Computed values

tetragonal TiZr2Ge2 (#127), neutral V_Ti center, 30-atom supercell by r²SCAN → mean outward shift of the defect site's first shell of neighbours 0.029 Å, largest shift of a host atom 0.256 Å
orthorhombic NbBi3O7 (#20), neutral V_Nb center, 44-atom supercell by r²SCAN → mean outward shift of the defect site's first shell of neighbours 0.453 Å, largest shift of a host atom 0.743 Å
hexagonal GeSi2C2Sn (#186), neutral Sn_Ge center, 36-atom supercell by r²SCAN → mean outward shift of the defect site's first shell of neighbours 0.132 Å, largest shift of a host atom 0.150 Å
orthorhombic Al3RhSc2YSi2 (#38), neutral Al_Y center, 36-atom supercell by r²SCAN → mean outward shift of the defect site's first shell of neighbours -0.041 Å, largest shift of a host atom 0.199 Å
K4MnBr6 (R-3c), neutral K vacancy (6-fold site), 44-atom cell by r²SCAN → mean outward shift of the defect site's first shell of neighbours 0.006 Å, largest shift of a host atom 0.120 Å
trigonal Ga2Cu2ScCa (#164), neutral V_Ca center, 36-atom supercell by r²SCAN → mean outward shift of the defect site's first shell of neighbours -0.009 Å, largest shift of a host atom 0.038 Å
tetragonal Ti3Ge2 (#127), neutral V_Ti center (4-fold site), 30-atom supercell by r²SCAN → mean outward shift of the defect site's first shell of neighbours -0.057 Å, largest shift of a host atom 0.217 Å
hexagonal NiTaGe (#189), neutral V_Ni center, 27-atom supercell by r²SCAN → mean outward shift of the defect site's first shell of neighbours -0.045 Å, largest shift of a host atom 0.355 Å
monoclinic Tl2ThLi2S4 (#12), neutral V_Th center, 36-atom supercell by r²SCAN → mean outward shift of the defect site's first shell of neighbours 0.149 Å, largest shift of a host atom 2.322 Å
monoclinic Al2B5N7 (#8), neutral V_N center (site 1 of 4), 70-atom supercell by r²SCAN+rVV10 → mean outward shift of the defect site's first shell of neighbours -0.031 Å, largest shift of a host atom 0.178 Å
monoclinic Ba2SiS4 (#11), neutral V_S center (site 1 of 3), 28-atom supercell by r²SCAN → mean outward shift of the defect site's first shell of neighbours -0.239 Å, largest shift of a host atom 0.294 Å
hexagonal Au3Ir2Hf3 (#189), neutral V_Ir center, 24-atom supercell by r²SCAN → mean outward shift of the defect site's first shell of neighbours -0.086 Å, largest shift of a host atom 0.203 Å